CaCoMnP2 in I-4m2; rev-vdW-DF2 (remark: doubtful: it includes the strain energy of another functional's geometry); ΔH_f: -0.90 eV atom⁻¹
HfZrSiGe in Pmn21; DFT-PBEsol; ΔH_f: -0.88 eV atom⁻¹
willemite-II Si3N4 in I-43d; DFT (LDA); ΔH_f: -1.42 eV atom⁻¹; vs experiment: Si3N4 (phase not stated): formation enthalpy = -787.8 kJ/mol (298.15 K)
ScAlO3 in R3c; DFT-r2SCAN (remark: doubtful: it includes the strain energy of another functional's geometry); ΔH_f: -3.52 eV atom⁻¹